When GaNbS5W [P1] (spin polarization neglected) is calculated with r2SCAN+rVV10, the heat of formation is -1.0 eV per atom.

When TiIrCu2 [P4/nmm] is calculated with DFT-r2SCAN, the heat of formation is -0.4 eV per atom.

We ran DFT-r2SCAN on Al2C [P-3] and found that its heat of formation is -0.1 eV per atom.

When NbS2 (phase not stated) is measured, the formation enthalpy is -356 kJ/mol (298.15 K). When 2H-niobium disulfide is calculated with r2SCAN+rVV10, the heat of formation is -1.2 eV per atom.

When B2O6SiSr [P2_12_12_1] is calculated with DFT-r2SCAN, the heat of formation is -2.9 eV per atom.

We ran r2SCAN+rVV10 on Bi2C [P2] and found that its heat of formation is 0.0 eV per atom.

When MoN5NbZr [Pnma] (spin polarization neglected) is calculated with DFT-r2SCAN, the heat of formation is -1.0 eV per atom.

In experiments on V2N (P-31m), the formation enthalpy is -264.5 kJ/mol (298 K). When hexagonal divanadium nitride is calculated with DFT-r2SCAN, the heat of formation is -1.1 eV per atom.